Relaxed structures from a DFT study of In on Al's site in Ga3AlP4 (P-43m)

They can include metastable forms and reference structures, such as a clean host or a free molecule. Learned potentials proposed many of the starting structures, and made any amorphous part.

A periodic cell (Al5Ga18InP24), relaxed in r2SCAN:
48
Lattice="-5.4595 -5.4595 5.4595 -5.4595 5.4595 5.4595 -5.4595 0 -10.9189" pbc="T T T"
P -6.811 1.355 -6.835
Ga -8.169 -2.704 -5.457
Al -5.451 0.005 -5.47
Ga -8.17 2.708 -5.464
P -6.806 -1.346 -4.095
P -9.555 1.367 -4.097
P -9.481 -4.02 -4.021
Ga -2.75 0.001 -2.756
Ga -10.915 -2.701 -2.712
Ga -5.459 -2.727 -2.728
Ga -13.631 0.001 -2.744
Ga -8.19 0.003 -2.734
Ga -10.919 2.708 -2.708
P -4.093 -1.363 -1.368
P -6.824 1.371 -1.374
P -9.55 4.091 -1.362
P -6.817 -4.084 -1.349
P -9.557 -1.34 -1.349
P -12.286 1.354 -1.346
Ga -8.191 -2.717 -0.002
Al -10.922 0.005 0.021
Al -5.46 0.006 -0.021
In -0.001 0.001 -0.002
Ga -8.19 2.723 -0.002
P -9.563 -4.084 1.348
P -6.825 -1.341 1.347
P -4.094 1.354 1.344
P -12.288 -1.366 1.367
P -9.555 1.371 1.371
P -6.829 4.091 1.36
Ga -10.921 -2.726 2.726
Ga -5.465 -2.7 2.708
Ga -8.19 0.004 2.732
Ga -2.75 0.001 2.742
Ga -5.463 2.708 2.705
Ga -13.629 0.002 2.753
P -6.899 -4.019 4.017
P -4.025 4.019 4.019
P -4.106 -1.362 4.104
P -9.573 -1.346 4.094
P -6.826 1.367 4.096
Ga -8.211 -2.705 5.454
Al -10.93 0.006 5.469
Al -5.46 0.003 5.459
Ga -8.212 2.709 5.461
P -6.815 -1.362 6.812
P -9.569 1.356 6.834
P -6.897 4.02 6.898

A periodic cell (Al5Ga18InP24, charge +2), relaxed in r2SCAN with forces of up to 0.26 eV/Å left:
48
Lattice="-5.4595 -5.4595 5.4595 -5.4595 5.4595 5.4595 -5.4595 0 -10.9189" pbc="T T T"
P -9.612 -1.408 -6.757
P -6.879 1.344 -6.822
Ga -8.071 -2.763 -5.578
Al -5.46 -0.019 -5.497
Al -10.914 0.003 -5.416
Ga -8.075 2.775 -5.343
P -6.814 -1.398 -4.136
P -4.117 1.342 -4.147
P -9.503 1.377 -4.133
Ga -8.147 -0.001 -2.786
Ga -2.829 -0.012 -2.765
Ga -10.786 2.76 -2.765
Ga -13.581 0.153 -2.675
Ga -5.372 2.663 -2.688
Ga -11.138 -2.559 -2.56
P -9.495 -1.388 -1.419
P -4.122 -1.373 -1.356
P -12.085 1.414 -1.422
P -6.821 1.36 -1.383
P -9.502 4.14 -1.407
P -14.68 -0.813 -0.804
Ga -8.182 -2.761 -0.014
Al -10.85 -0.016 -0.009
Al -5.503 -0.007 -0.016
In -0.536 -0.012 -0.001
Ga -8.21 2.715 -0.044
P -14.663 0.854 0.852
P -6.847 -1.361 1.347
P -12.085 -1.428 1.415
P -9.527 1.369 1.36
P -4.113 1.361 1.383
P -6.88 4.123 1.351
P -1.565 -1.523 1.549
Ga -5.756 2.513 2.537
Ga -5.484 -2.695 2.717
Ga -13.501 -0.093 2.689
Ga -8.21 -0.022 2.725
Ga -10.913 2.722 2.708
Ga -2.849 -0.022 2.815
P -7.046 -3.93 3.959
P -9.597 -1.329 4.114
P -12.285 1.373 4.061
P -6.877 1.342 4.17
Ga -8.285 -2.654 5.483
Al -10.964 0.01 5.451
Ga -8.308 2.682 5.497
P -6.894 -1.324 6.838
P -9.626 1.325 6.871

A periodic cell (Al11Ga36InP48), relaxed in r2SCAN:
96
Lattice="5.4595 10.9189 5.4595 5.4595 5.4595 -10.9189 -5.4595 10.9189 -5.4595" pbc="T T T"
P 1.362 15.015 -12.286
Al 0.006 10.917 -10.918
Ga 2.729 13.648 -10.921
Al -0.001 16.373 -10.914
Ga 2.731 19.109 -10.921
P 4.095 9.553 -9.557
P 1.366 12.283 -9.559
P -1.371 15.012 -9.552
P 4.092 15.012 -9.554
P 1.363 17.747 -9.558
P 4.092 20.472 -9.553
Ga 2.707 5.456 -8.162
Ga 5.461 8.213 -8.163
Ga 2.732 10.92 -8.192
Ga -0.003 13.64 -8.194
Ga 5.46 13.648 -8.188
Ga 2.73 16.38 -8.191
Ga 8.166 16.378 -8.211
Ga 5.46 19.106 -8.191
Ga 2.729 21.841 -8.19
Ga 5.455 24.543 -8.165
P 4.098 6.821 -6.82
P 1.366 9.553 -6.831
P 6.823 9.576 -6.807
P -1.366 12.278 -6.824
P 4.096 12.282 -6.823
P 1.367 15.004 -6.838
P 6.822 15.015 -6.822
P 4.097 17.744 -6.825
P 1.369 20.473 -6.829
P 6.811 20.489 -6.833
P 4.092 23.186 -6.805
Al 0 5.458 -5.455
Ga 2.724 8.182 -5.461
Al 0.004 10.916 -5.462
Ga 2.73 13.647 -5.461
Ga 8.164 13.622 -5.457
Ga -2.704 13.673 -5.459
Al 0.012 16.373 -5.478
Al 5.456 16.375 -5.458
Ga 2.734 19.11 -5.461
Ga 8.164 19.129 -5.463
Ga 2.729 24.563 -5.458
Al 5.442 10.914 -5.447
P 1.359 6.822 -4.095
P 4.082 9.546 -4.092
P -1.364 9.556 -4.099
P 1.362 12.287 -4.096
P 6.8 12.27 -4.091
P -1.347 15.036 -4.096
P 4.091 15.012 -4.092
P 1.369 17.729 -4.12
P 6.825 17.739 -4.098
P 4.117 20.468 -4.11
P -4.015 12.366 -4.016
P 9.472 14.936 -4.016
Ga 0.005 19.083 -2.757
Ga 2.753 21.834 -2.758
Ga 2.727 5.46 -2.727
Ga -0.002 8.188 -2.73
Ga 5.458 8.188 -2.729
Ga -2.706 10.918 -2.708
Ga 2.728 10.921 -2.728
Ga -0.002 13.65 -2.729
Ga 5.459 13.65 -2.725
Ga -2.726 16.382 -2.725
Ga 2.729 16.381 -2.731
Ga 5.462 19.102 -2.732
P 1.36 4.094 -1.365
P -1.367 6.822 -1.368
P 4.096 6.823 -1.364
P 1.365 9.552 -1.367
P 4.096 12.285 -1.362
P 1.367 15.013 -1.368
P -1.357 17.746 -1.361
P 4.113 17.729 -1.368
P 1.446 20.396 -1.446
P -1.349 12.282 -1.35
P 6.809 15.01 -1.343
In 0 0.002 0.001
Al -0.001 5.459 -0.001
Ga 2.731 8.188 0
Al 0 10.908 0
Al 5.461 10.914 -0.004
Ga 2.728 13.647 0.001
Al 0.002 16.372 0.001
Ga 2.754 19.084 -0.002
P 1.348 12.283 1.348
P 1.364 6.823 1.364
P 4.095 9.556 1.365
P 6.82 12.282 1.36
P 4.087 15.029 1.351
P 1.359 17.747 1.361
Ga 5.456 13.67 2.704
Ga 2.725 16.38 2.725
P 4.015 12.362 4.015

A periodic cell (Al5Ga18InP24), relaxed in HSE06:
48
Lattice="-5.4595 -5.4595 5.4595 -5.4595 5.4595 5.4595 -5.4595 0 -10.9189" pbc="T T T"
P -6.811 1.355 -6.835
Ga -8.169 -2.704 -5.457
Al -5.451 0.005 -5.47
Ga -8.17 2.708 -5.464
P -6.806 -1.346 -4.095
P -9.555 1.367 -4.097
P -9.481 -4.02 -4.021
Ga -2.75 0.001 -2.756
Ga -10.915 -2.701 -2.712
Ga -5.459 -2.727 -2.728
Ga -13.631 0.001 -2.744
Ga -8.19 0.003 -2.734
Ga -10.919 2.708 -2.708
P -4.093 -1.363 -1.368
P -6.824 1.371 -1.374
P -9.55 4.091 -1.362
P -6.817 -4.084 -1.349
P -9.557 -1.34 -1.349
P -12.286 1.354 -1.346
Ga -8.191 -2.717 -0.002
Al -10.922 0.005 0.021
Al -5.46 0.006 -0.021
In -0.001 0.001 -0.002
Ga -8.19 2.723 -0.002
P -9.563 -4.084 1.348
P -6.825 -1.341 1.347
P -4.094 1.354 1.344
P -12.288 -1.366 1.367
P -9.555 1.371 1.371
P -6.829 4.091 1.36
Ga -10.921 -2.726 2.726
Ga -5.465 -2.7 2.708
Ga -8.19 0.004 2.732
Ga -2.75 0.001 2.742
Ga -5.463 2.708 2.705
Ga -13.629 0.002 2.753
P -6.899 -4.019 4.017
P -4.025 4.019 4.019
P -4.106 -1.362 4.104
P -9.573 -1.346 4.094
P -6.826 1.367 4.096
Ga -8.211 -2.705 5.454
Al -10.93 0.006 5.469
Al -5.46 0.003 5.459
Ga -8.212 2.709 5.461
P -6.815 -1.362 6.812
P -9.569 1.356 6.834
P -6.897 4.02 6.898

A periodic cell (Al5Ga18InP24, charge +2), relaxed in HSE06 with forces of up to 0.18 eV/Å left:
48
Lattice="-5.4595 -5.4595 5.4595 -5.4595 5.4595 5.4595 -5.4595 0 -10.9189" pbc="T T T"
P -9.619 -1.417 -6.755
P -6.876 1.335 -6.828
Ga -8.07 -2.758 -5.578
Al -5.462 -0.019 -5.491
Al -10.905 0.006 -5.418
Ga -8.068 2.765 -5.343
P -6.82 -1.392 -4.134
P -4.118 1.339 -4.144
P -9.509 1.385 -4.13
Ga -8.155 0.002 -2.788
Ga -2.829 -0.014 -2.766
Ga -10.793 2.767 -2.756
Ga -13.575 0.152 -2.682
Ga -5.378 2.651 -2.679
Ga -11.146 -2.539 -2.538
P -6.82 -4.079 -1.4
P -9.488 -1.387 -1.41
P -4.126 -1.374 -1.361
P -6.829 1.348 -1.372
P -12.086 1.411 -1.418
P -9.503 4.15 -1.401
P -14.654 -0.808 -0.795
Ga -8.182 -2.767 -0.01
Al -10.85 -0.018 -0.008
Al -5.495 -0.013 -0.015
In -0.52 0.004 0.002
Ga -8.212 2.722 -0.044
P -14.639 0.843 0.848
P -6.854 -1.354 1.343
P -12.079 -1.435 1.416
P -9.53 1.367 1.353
P -4.113 1.361 1.38
P -6.873 4.124 1.351
P -1.578 -1.53 1.553
Ga -5.764 2.499 2.531
Ga -5.484 -2.691 2.7
Ga -13.49 -0.098 2.697
Ga -8.214 -0.016 2.724
Ga -10.911 2.724 2.699
Ga -2.862 -0.028 2.817
P -7.058 -3.91 3.941
P -9.6 -1.328 4.105
P -6.877 1.339 4.177
Al -10.964 0.009 5.445
Ga -8.292 -2.648 5.481
Ga -8.317 2.681 5.493
P -6.885 -1.324 6.833
P -9.626 1.316 6.866

A periodic cell (Al5Ga18InP24), relaxed in DD-RSH-CAM with forces of up to 0.12 eV/Å left:
48
Lattice="-5.4595 -5.4595 5.4595 -5.4595 5.4595 5.4595 -5.4595 0 -10.9189" pbc="T T T"
P -6.806 1.344 -6.836
Ga -8.16 -2.698 -5.454
Al -5.448 0.002 -5.472
Ga -8.159 2.7 -5.462
P -6.801 -1.334 -4.093
P -9.559 1.366 -4.099
P -9.469 -4.009 -4.009
Ga -13.621 -0.005 -2.753
Ga -2.76 0.004 -2.762
Ga -10.914 -2.697 -2.702
Ga -5.458 -2.723 -2.73
Ga -8.189 0.01 -2.731
Ga -10.922 2.699 -2.7
P -4.094 -1.362 -1.366
P -6.821 1.371 -1.368
P -9.554 4.094 -1.366
P -6.807 -4.083 -1.343
P -9.555 -1.332 -1.343
P -12.288 1.342 -1.337
Ga -8.19 -2.716 -0.002
Al -10.92 0.004 0.024
Al -5.46 0.004 -0.026
Ga -8.191 2.729 -0.002
P -9.573 -4.082 1.341
P -6.825 -1.331 1.34
P -4.092 1.342 1.336
P -12.286 -1.361 1.365
P -9.559 1.371 1.366
P -6.828 4.093 1.365
Ga -10.923 -2.723 2.727
Ga -5.466 -2.696 2.699
Ga -8.192 0.009 2.729
Ga -2.759 -0.006 2.75
Ga -5.457 2.7 2.697
Ga -13.621 0.004 2.76
P -6.909 -4.008 4.007
P -4.012 4.008 4.011
P -4.116 -1.365 4.116
P -9.58 -1.334 4.091
P -6.821 1.366 4.096
Ga -8.221 -2.698 5.45
In -5.46 -5.457 5.458
Al -10.934 0.001 5.471
Al -5.462 0.009 5.459
Ga -8.22 2.7 5.46
P -6.805 -1.367 6.802
P -9.575 1.344 6.834
P -6.908 4.007 6.906

A periodic cell (Al5Ga18InP24, charge +2), relaxed in DD-RSH-CAM:
48
Lattice="-5.4595 -5.4595 5.4595 -5.4595 5.4595 5.4595 -5.4595 0 -10.9189" pbc="T T T"
P -6.873 1.33 -6.828
P -9.623 -1.41 -6.747
Ga -8.071 -2.761 -5.581
Al -5.463 -0.02 -5.496
Al -10.909 0.006 -5.414
Ga -8.07 2.766 -5.351
P -4.122 1.333 -4.153
P -6.818 -1.39 -4.14
P -9.508 1.377 -4.138
Ga -8.154 0.001 -2.787
Ga -2.83 -0.016 -2.766
Ga -10.785 2.766 -2.76
Ga -13.576 0.151 -2.68
Ga -5.37 2.655 -2.682
Ga -11.137 -2.555 -2.552
P -6.823 -4.082 -1.394
P -9.495 -1.386 -1.411
P -4.128 -1.371 -1.354
P -12.076 1.406 -1.415
P -6.825 1.354 -1.375
P -9.502 4.153 -1.398
P -14.673 -0.81 -0.799
Ga -8.182 -2.762 -0.008
Al -10.846 -0.018 -0.005
Al -5.498 -0.006 -0.018
In -0.54 0.003 0.009
Ga -8.21 2.722 -0.041
P -14.649 0.834 0.834
P -6.842 -1.351 1.341
P -12.077 -1.431 1.411
P -9.533 1.367 1.357
P -4.115 1.358 1.378
P -6.868 4.128 1.351
P -1.582 -1.538 1.56
Ga -5.749 2.514 2.543
Ga -5.481 -2.692 2.705
Ga -13.494 -0.095 2.693
Ga -8.208 -0.017 2.726
Ga -10.916 2.727 2.703
Ga -2.862 -0.028 2.817
P -7.061 -3.912 3.942
P -9.602 -1.319 4.114
P -6.869 1.339 4.179
Al -10.967 0.012 5.447
Ga -8.29 -2.647 5.483
Ga -8.316 2.678 5.493
P -6.882 -1.323 6.834
P -9.63 1.312 6.865
